DFT results

Compound, Symmetry, Case, Method, Remark, Result
Pb3Sn2Se2Te3, C2/m, "(100) facet, 12.7 Å thick layer", LDA, -, calculated Eg (direct) 0.394 eV
Ba6NO3F2, C2/m, "(010) facet, 5.9 Å thick layer", r²SCAN+D3(BJ)-ATM, -, specific surface energy 0.6 J m-2
Sc2Ni5Cu5, Pmmm, "Ti substitutional on Sc (next to 10 Cu and 8 Ni), 1/4 substitution", r²SCAN+SOC, -, "near-Fermi-level density of states (DOS, window half-width ≈ 0.4 eV) 0.786 states/eV per atom"
layered hexagonal MgMoN2, -, "vanadium substitutional on Mg, 1/8 substitution", r2SCAN, -, lattice parameter a 2.909 angstrom; lattice constant c 10.56 angstrom; average bond length at the dopant site (6 nearest neighbors) 2.161 angstrom; ΔV_atom/V_atom 0.301 %
Sc4Rh2CoPd, R-3m, "neutral Co antisite on the Pd site, supercell of 32 atoms", r²SCAN+rVV10, -, spin polarisation of the electronic states near the Fermi level 19.03 %; max. atomic spin moment ms 1.380 μ_B
W2Co, I4/mcm, "(101) facet, 5.5 Å thick layer", PBEsol, -, specific surface energy 3.7 J m-2
Zr6FeBi2, P31m, "neutral Zr antisite on the Bi site, 27-atom simulation cell, with respect to the elemental phases", BEEF-vdW, doubtful: it includes the strain energy of another functional's geometry, energy of formation 1.7 eV
Zr2CoNiPd2Ge3, Amm2, -, MGGAC, -, calculated VBM–CBM gap 0.0 eV
Ti5NbC3N3, P3m1, "neutral Ti antisite on the Nb site, 48-atom simulation cell, with respect to the elemental phases", LDA, doubtful: it includes the strain energy of another functional's geometry, energy of formation -1.1 eV
IrRhPd, P-3m1, "(10-10) facet, 4.7 Å thick layer", r²SCAN+SOC, doubtful: it includes the strain energy of another functional's geometry, specific surface energy 2.3 J m-2
Co3Ni2Cu5, P3m1, "Pd substituting for Cu (site 2 of 5), 20% Pd", PBEsol+DMFT, -, maximum PM-phase persistent d-shell moment 1.053 μ_B; highest instantaneous on-site magnetic moment of the d electrons 1.687 μ_B
K2HOBr, P21/m, "(100) facet, 6.3 Å thick layer", WC, -, electron affinity 1.1 eV
ordered Ga0.5Al0.5P0.25As0.75, Pmm2, "neutral H interstitial, 32-atom simulation cell, with respect to the elemental phases", r2SCAN, -, energy of formation 2.0 eV
BaCaCdAs2, Cmc21, -, HSE06, -, calculated Eg (direct) 1.347 eV
BaCu2In, R-3m, "neutral O interstitial, supercell of 32 atoms", r2SCAN, -, "near-Fermi-level density of states (DOS, window half-width ≈ 0.4 eV) 0.466 states/eV per atom"
Fe2GeO5, Cmcm, -, SevenNet-l3i5 (machine-learned potential), without LO-TO splitting, highest phonon wavenumber at q = 0 (without LO–TO splitting) 743 1/cm
Hf3InN2, P63/mmc, "Si substitutional on In, 1/6 substitution", HSE06, -, "near-Fermi-level density of states (DOS, window half-width ≈ 0.4 eV) 0.285 states/eV per atom"
ScIrCoB2, I-4m2, "neutral Ir antisite on the Co site, 25-atom simulation cell, with respect to the elemental phases", r2SCAN, -, energy of formation -0.2 eV
Hf2CrN3, Immm, "neutral B interstitial, 30-atom simulation cell, with respect to the elemental phases", r2SCAN, doubtful: it includes the strain energy of another functional's geometry, energy of formation 4.9 eV
HfZr3NbN5, R3m, "neutral O interstitial, supercell of 30 atoms", PBEsol, -, "near-Fermi-level density of states (DOS, window half-width ≈ 0.4 eV) 0.304 states/eV per atom"
Hf2MnRh, P4/mmm, "(110) facet, 4.5 Å thick layer", PBEsol, -, specific surface energy 2.2 J m-2
FePdNi2N, P4/mmm, "Mn substitutional on Fe, 1/6 substitution", r2SCAN, -, ΔE_sub -0.7 eV
FrRbCu2Te2, Cm, -, PET-MAD-S 1.6 (machine-learned potential), -, bulk modulus 19 GPa
Pt2Au2Cu3, P-1, "(001) facet, 12.3 Å thick layer", HSE06, -, calculated VBM–CBM gap 0.0 eV